TiNb14In in P4/mmm; r²SCAN; real dielectric function ε1(633 nm): -11; absorptive part ε2 of the complex permittivity for 633 nm light: 23
Ni2RhInB in P4/mmm; r²SCAN; real dielectric function ε1(633 nm): -0.97; absorptive part ε2 of the complex permittivity for 633 nm light: 15
TiNb2B4 in No. 71; r²SCAN; real dielectric function ε1(633 nm): 2.8; absorptive part ε2 of the complex permittivity for 633 nm light: 22
CuPdSe4 in No. 12; r²SCAN; real dielectric function ε1(633 nm): -15; absorptive part ε2 of the complex permittivity for 633 nm light: 20
Li3Sc3SnGe2 in No. 189; r²SCAN; real dielectric function ε1(633 nm): 6.5; absorptive part ε2 of the complex permittivity for 633 nm light: 21
CrFeB2 in Amm2; r²SCAN; real dielectric function ε1(633 nm): 3.5; absorptive part ε2 of the complex permittivity for 633 nm light: 25
Hf2Au2Al in Cmmm; r²SCAN; real dielectric function ε1(633 nm): -0.65; absorptive part ε2 of the complex permittivity for 633 nm light: 16
Hf2Ga in No. 140; r²SCAN; real dielectric function ε1(633 nm): 2.1; absorptive part ε2 of the complex permittivity for 633 nm light: 13
ZrPd3Au2 in No. 65; r²SCAN; real dielectric function ε1(633 nm): 5.0; absorptive part ε2 of the complex permittivity for 633 nm light: 23
Pd6Ag5Bi in No. 71; r²SCAN; real dielectric function ε1(633 nm): -8.3; absorptive part ε2 of the complex permittivity for 633 nm light: 17
CaYTe2 in R-3m; r2SCAN+rVV10; real dielectric function ε1(633 nm): 2.8; absorptive part ε2 of the complex permittivity for 633 nm light: 1.8
Ni3Pt in No. 194; r²SCAN; real dielectric function ε1(633 nm): -16; absorptive part ε2 of the complex permittivity for 633 nm light: 21